| Compound | Symmetry | Theory | Remark | Result | experimental value |
|---|---|---|---|---|---|
| MgFe2PdO6 | R3 | HSE06 | - | calculated band gap E_g 2.70 eV | - |
| SrCaCrNbO6 | No. 7 | r2SCAN | - | incompressibility 180 GPa | - |
| Li4Ni3Sn3Sb2O16 | No. 8 | r2SCAN+U | - | total magnetic moment per atom 0.00 Bohr magnetons per atom | - |
| Au3InBi2 | No. 63 | r2SCAN+rVV10 | - | average volume per atom 24.2 Å3/atom | - |
| Zn2BeO3 | No. 36 | HSE06 | - | average volume per atom 9.9 Å3/atom | - |
| hieratite (K2SiF6) | - | r2SCAN+rVV10 | - | formation energy from the elements -3.46 eV atom⁻¹ | formation enthalpy = -2956 kJ/mol (298 K) |
| GaAl(PO4)2 | No. 5 | HSE06 | - | calculated direct band gap 6.97 eV | - |
| Tl2Hf5N3 | No. 166 | r2SCAN | - | average volume per atom 15.8 Å3/atom | - |
| MgIn2SnN4 | No. 121 | r2SCAN | - | average volume per atom 14.8 Å3/atom | - |
| NaB6 (111) | No. 221 | r2SCAN | - | γ_surf 1.55 J/m^2 | - |
| Pd4Si (010) | No. 65 | r2SCAN | - | γ_surf 1.37 J/m^2 | - |
| orthorhombic Sr2Si (001) | - | the study of adsorption in HSE06+D4 (starting from r2SCAN+rVV10's structures) | at this coverage | carbon adsorption energy E_ads at the HSE06-D4 level 3.01 eV | - |
| Sb2O3 | Fd-3m | the study of doping limits (r2SCAN+rVV10, against HSE06's band edges) | - | n-type pinning energy below the CBM 0.49 eV; E_F − E_V at the p-type doping limit 1.34 eV | - |
| SnGe2As3 | No. 12 | r2SCAN+rVV10 | - | mass density 5.38 g/cm^3; ΔE vs. competing phases 30 meV per atom; cohesive energy per atom 3.50 eV atom⁻¹ | - |
| Bi17In6AlO36 | No. 1 | r2SCANh | - | calculated direct band gap 3.12 eV; calculated band gap with SOC 2.81 eV; mass density 8.28 g/cm^3 | - |
| La4CoSi5O18 | No. 6 | HSE06 | - | calculated band gap E_g 2.70 eV | - |
| Zr4Fe4Si7 | No. 139 | r2SCAN | - | shear modulus 116 GPa; Young's modulus 281 GPa | - |
| Hf3Cu4Si4 | No. 71 | r2SCAN | - | formation energy from the elements -0.54 eV atom⁻¹ | - |
| NaTlBi | No. 12 | r2SCAN+rVV10 | - | incompressibility 27 GPa | - |
| Mg8CdZn3Te12 | No. 1 | r2SCAN+rVV10 | - | formation energy from the elements -0.85 eV atom⁻¹ | - |
| TiMoTc2 | No. 225 | r2SCAN+rVV10 | - | shear modulus 132 GPa; Young's modulus 339 GPa | - |
| InSnBi (102) | No. 62 | r2SCAN+rVV10 | - | vacuum work function 4.06 eV | - |
| HoTi2Al4 | No. 139 | r2SCAN | - | shear modulus 70 GPa; Young's modulus 171 GPa | - |
| KYRuH6 | No. 216 | HSE06 | - | calculated band gap E_g 3.67 eV | - |